First-principles data

Crystal & Symmetry & Theory & G-modulus [GPa] & E [GPa] & lab value \\
\hline
Bi₄Ca₁₀O₃ & I4/mmm & r²SCAN+rVV10 & 27 & 69 & - \\
Ga₂Te₃ & Cc & DFT (r2SCAN) & 18 & 45 & - \\
CuIn₂Y & I4/mmm & DFT-PBEsol & 45 & 112 & - \\
Al₅Co₆Mn & Cmmm & DFT (r2SCAN) & 114 & 283 & - \\
Cd₂Cu₃Mg₃O₂₄PbV₆ & P1 & r²SCAN+U & 34 & 92 & - \\
O₉SnV₃ & Cc & r²SCAN+U & 26 & 63 & - \\
NiO₄V & C2/m & DFT (r2SCAN) & 59 & 156 & - \\
C₅Hf₄Sc & R3̄m & DFT (r2SCAN) & 160 & 387 & - \\
BaCaAg & P21/c & DFT (r2SCAN) & 7 & 19 & - \\
LiEr4Ge4 & Pnma & DFT (r2SCAN) & 50 & 125 & - \\
SSeW & P3̄m1 & r²SCAN+rVV10 & 31 & 78 & - \\
TiCu & P4/nmm & DFT-PBEsol & 44 & 119 & TiCu (amorphous): Young's modulus 96.7 GPa (293 K) \\
CaO₈P₂Zn₂ & P1̄ & DFT (r2SCAN) & 32 & 83 & - \\
spessartine garnet Al₂Mn₃O₁₂Si₃ & - & r²SCAN+U & 95 & 242 & shear modulus 93.35 GPa (garnet, single crystal, 298 K, Hill average of single-crystal constants, resonance) \\
Mg₂P₄SiSn & I4̄ & r²SCAN+rVV10 & 33 & 85 & - \\
Sc3GeSe2 & Immm & DFT (r2SCAN) & 57 & 140 & - \\